Simulation summary

ThCaBaO4 [Pmc21, #26] by DFT (r2SCAN) → ΔEf -3.43 eV per atom